Simulation summary

- the third transition state in the aqueous cleavage of the Ga-Sb bond of Ga(OH)2(H2O)-SbH2 (a cluster model of GaSb) by HF, 3 further explicit waters, etchant at 1 mol/L, a path on which the metal first binds the new group; at this point: H transfer: ωB97M-V/SMD//B3LYP-D4 central Ga atomic charge (IAO) 1.46 e, q_IAO(leaving Sb) -0.20 e